Calculated properties

Compound & Space group & System & Functional & Remark & Result & experimental value \\
\hline
Na$_{2}$CuAs & Cmcm, orthorhombic & - & optB88-vdW & - & computed band gap 0.8 eV & - \\
CsK$_{3}$GaI$_{5}$ & P1, triclinic & - & r²SCAN & - & computed band gap 3.6 eV & - \\
IrRh & R-3m & - & GGA-PBEsol & - & resistivity times mean free path, ρλ (in the basal plane) 3.501 10⁻¹⁶ Ω m²; resistivity times mean free path, ρλ (along c) 3.819 10⁻¹⁶ Ω m² & - \\
Ga2AlPTe3 & Cm & - & PET-OMAD-S (machine-learned potential) & - & volume 27 Å³ per atom & - \\
NbVMo2 & F-43m & - & r²SCAN & - & density 8.975 g/cm³; mean distance to the nearest neighbour 2.722 Å; lattice constant a 6.287 Å; mean distance from the V site to its 8 nearest neighbours 2.722 Å & - \\
In$_{3}$Al$_{2}$N$_{5}$ & Imm2, orthorhombic & - & GGA-PBEsol & - & formation energy -0.5 eV per atom & - \\
InPdAu6 & I4/mmm & - & r²SCAN & - & lowest optical phonon at the zone centre (negative if imaginary) 45.00 cm⁻¹ & - \\
HfGeO$_{4}$ & C2/m, monoclinic & - & SevenNet-0 (machine-learned potential) & - & formation energy -2.6 eV per atom & - \\
AlVO$_{4}$ & F$\bar{4}$3m, cubic & - & SCAN+rVV10 & doubtful & hole mass (harmonic mean over directions) 1.796 m_e & - \\
Cd3Be2SSe4 & R3m & - & r²SCAN & - & electron effective mass 0.17 electron masses & - \\
Sc2GeSe & R-3m & +2.25% shear strain between [0001] and [1-100] & r²SCAN & - & density of states within about 0.2 eV of the Fermi level 0.160 states/eV per atom; mean Fermi velocity 5.555 10⁵ m/s; energy relative to the unstrained cell 2.090 meV/atom; shear stress 1.446 GPa & - \\
ZnCN2 & I-42d & at 4 GPa & HSE & without LO-TO splitting & highest zone-center phonon 2164 cm⁻¹ & - \\
K2CdGeO4 & I-4 & - & r²SCAN & - & lattice constant a 5.928 Å; lattice constant c 7.544 Å; density 4.099 g/cm³; mean distance to the nearest neighbour 2.060 Å & - \\
PbZrO$_{3}$ & Ima2, orthorhombic & - & r²SCAN & without LO-TO splitting & highest zone-center phonon 772 cm⁻¹ & - \\
Ga$_{2}$O$_{3}$ & R3m, rhombohedral & (0001) in-plane biaxial strain of -0.5% & MACE-MPA-0 (machine-learned potential) & - & energy relative to the unstrained cell 0.723 meV/atom; mean in-plane stress, positive in tension -2.215 GPa & - \\
InTe & R$\bar{3}$m, rhombohedral & - & r²SCAN+D3(BJ) & - & formation energy -0.4 eV per atom & InTe (I4/mcm): formation enthalpy -17.2 kcal/mol (298 K) \\